Al self-diffusion along the Σ5 (001) twist grain boundary in fcc Al
functional: r²SCAN
remark: this method missed its lab check
Al vacancy formation energy: 0.49 eV
formation energy of the Al self-interstitial atom (SIA): 1.19 eV

Al self-diffusion along the coherent interface of Al(111) with Ti-terminated TiN(111), 1:1 heterointerface supercell, azimuthal angle 0°, misfit strain of -5.6% and -5.6% accommodated in TiN
functional: GGA-PBEsol
remark: the same calculation in r2SCAN missed its lab check; an idealized interface
Al vacancy formation energy: 0.76 eV